Crystal  Space group  System  Theory  Remark  Result  lab value
monoclinic Ge2 Ni1 Ru1  P21  (100) slab, film 14.3 angstroms in thickness  LDA  doubtful: it includes the strain energy of another functional's geometry  surface energy 1.9 J/m²  -
monoclinic Al5 Ga1  C2/m  neutral antisite Al on the Ga sublattice (Al_Ga), 36-atom cell, Ga-rich growth conditions  PBEsol  -  formation energy -0.1 eV  -
wurtzite AlAs  -  (11-20) slab, film 4.0 angstroms in thickness  RPBE  -  electron affinity 3.4 eV  AlAs (F-43m): electron affinity = 3.5 eV (300 K)
Nb2AsP  Imm2  (010) surface, 11.9 Å film  WC  -  work function 4.3 eV  -
In1 P1  -  (10-10)-oriented film, approx. thickness 10 Å, Sb instead of the outermost P  PBEsol  -  work function 4.8 eV  -
rhombohedral Cd1 Cl2  R-3m  two-dimensional (2D) nanosheet, 3-layer slab  rVV10  doubtful  hole mass (harmonic mean over directions) 4.545 m_e  -
periclase (MgO)  -  F at the O position (F_O), substituted fraction x = 1/16  PBEsol  -  lattice constant a 4.258 Å; mean distance from the doped site to its 6 nearest neighbours 2.219 Å; change in volume per atom 3.459 %  -
HfSiC2  P63mc  -  HSE06@PBE  -  computed smallest direct gap 1.895 eV  -
tetragonal ordered Sn0.5Ge0.5S2  I41/a  two-dimensional (2D) nanosheet, 2-layer slab  PBE+D3(BJ)  -  electron affinity 4.7 eV  -
orthorhombic Mo1 Nb1 Si6 W1  Fmm2  neutral B interstitial defect (B_i), periodic cell with 27 atoms  r2SCAN+rVV10  -  density of states within about 0.4 eV of the Fermi level 0.142 states/eV per atom  -
cubic In3 N4 Y1  Pm-3m  -  WC  -  density of states within about 0.4 eV of the Fermi level 0.232 states/eV per atom  -
Ge-I  -  -  PBEsol  -  density of states within about 0.4 eV of the Fermi level 0.041 states/eV per atom; shear modulus (Hill average) 47.33 GPa; Young's modulus (Hill average) 115.3 GPa; elastic constant C11 115.0 GPa; elastic constant C12 44.83 GPa; elastic constant C44 57.84 GPa  shear modulus = 54.8 GPa, Young's modulus = 131.9 GPa (298 K), C11 = 128.4 GPa (diamond, 298 K), C12 = 48 GPa (single crystal, 300 K), C44 = 67 GPa (cubic, single crystal, 298 K, adiabatic)
hexagonal close-packed Ru  -  (0001) slab, film 6.4 angstroms in thickness  LDA+SOC  -  density of states within about 0.2 eV of the Fermi level 0.958 states/eV per atom  -
trigonal C3 Ge1 Si3 Sn1  P3m1  (11-20) slab, film 8.3 angstroms in thickness  PBE  doubtful: it includes the strain energy of another functional's geometry  surface energy 0.7 J/m²  -
rhombohedral Al1 Ga1 O3  R3c  neutral Ga vacancy (V_Ga), relative to the pure elements, supercell of 40 atoms  SevenNet-l3i5 (machine-learned potential)  -  formation energy 8.6 eV  -
monoclinic ordered Al0.75Ga0.25P  Cm  (010) slab, film 9.6 angstroms in thickness  PBE0@PBE  -  ionization potential 6.5 eV  -
rock-salt InN  -  (001) slab, film 11.8 angstroms in thickness  PBE+D3  doubtful  density of states within about 0.2 eV of the Fermi level 0.093 states/eV per atom  -
rock-salt SrO  Fm-3m  -  HSE06@PBE  -  computed band gap 5.0 eV  band gap = 5.7 eV
trigonal Al2 Mg1  P-3m1  (11-20) slab, film 7.4 angstroms in thickness  PBE+D3(BJ)  doubtful  density of states within about 0.2 eV of the Fermi level 0.536 states/eV per atom  -
monoclinic Cu5 Ni2  C2/m  (100) slab, film 12.4 angstroms in thickness  r2SCAN  -  mean distance to the nearest neighbour 2.459 Å; distance between the film's outermost nuclei 11.64 Å; shortest distance between two atoms 2.392 Å  -
trigonal Al2 Ga1 P3  P3m1  (11-20) slab, film 5.8 angstroms in thickness  PBE  doubtful: it includes the strain energy of another functional's geometry  surface energy 0.9 J/m²  -
Cu3 Sn1  -  (0001)-oriented film, approx. thickness 8 Å, Ir instead of the outermost Sn  r2SCAN  -  work function 4.9 eV  -
SnO2  P3221  (0001) surface, 6.4 Å film  HSE06@PBE  -  ionization potential 9.4 eV  SnO2 (P42/mnm): ionisation energy = 7.9 eV
cubic O6 Sb1 Sr2 V1  Fm-3m  -  PET-OMat-S (machine-learned potential)  -  shear modulus (Hill average) 64.87 GPa; Young's modulus (Hill average) 170.2 GPa; elastic constant C11 213.0 GPa; elastic constant C12 120.3 GPa; elastic constant C44 81.30 GPa; highest zone-centre vibration of the computed cell 799.0 cm⁻¹  -
wurtzite AlN  -  (10-10) slab, film 8.1 angstroms in thickness  PBEsol  -  ionization potential 5.7 eV  AlN (P63mc): ionisation energy = 9.5 eV (air-exposed epitaxial film, unchanged after sputter and anneal, synchrotron ARUPS)
trigonal Au1 Cu1 Sn2  P-3m1  -  SevenNet-0 (machine-learned potential)  -  lowest optical phonon at the zone centre (negative if imaginary) 56.97 cm⁻¹  -
rhombohedral ordered Zr0.2Ti0.8N  R-3m  B at the N position (B_N) (site 1 of 3), substituted fraction x = 1/20  r2SCAN  -  density of states within about 0.4 eV of the Fermi level 0.378 states/eV per atom  -
orthorhombic ordered LiCl0.75Br0.25  Cmmm  Se at the Br position (Se_Br), substituted fraction x = 1/4  RPBE  doubtful  net spin moment of the cell 0.332 μB; largest spin moment on one atom 0.151 μB  -
YHfNi4  F-43m  -  revPBE  doubtful: it includes the strain energy of another functional's geometry  energy of mixing from HfNi2 and YNi2 in the Fd-3m structure 47.36 meV/atom  -
trigonal ordered W0.5Mo0.5S1.5Se0.5  P3m1  Cl at the S position (Cl_S) (site 2 of 3), 16.7% Cl doping  r2SCAN  doubtful  net spin moment of the cell 0.114 μB; largest spin moment on one atom 0.080 μB  -
trigonal Li2 Mn1 N2  P-3m1  neutral Mn vacancy (V_Mn), periodic cell with 45 atoms  PBE0  -  computed gap between filled and empty levels 1.063 eV; net spin moment of the cell 20 μB; largest spin moment on one atom 3.153 μB  -
rhombohedral ordered Hf0.2Zr0.6Ti0.2N  R3m  neutral N vacancy (V_N) (site 2 of 5), relative to the pure elements, supercell of 40 atoms  PET-MAD-S 1.6 (machine-learned potential)  -  formation energy 3.2 eV  -